compound, system, theory, energy of the broken-symmetry triplet relative to the broken-symmetry singlet [kJ/mol]
gaseous Ni(iPr-dad)2, "iPr-dad: 1,4-diisopropyl-1,4-diazabutadiene", ωB97M(2)//PBE0-D3(BJ), 37.4